Calculated properties

At the HSE06 on r²SCAN geometries level, a Ga atom (bonded to 4 O at 1.82 to 1.96 Å) in amorphous InGaZnO4 of low density (5.24 g/cm³) (defect-free, quenched sample 3) (remark: such values missed their lab check; a learned potential made the glass) shows a quadrupole coupling C_Q of ⁷¹Ga of 23.7 MHz.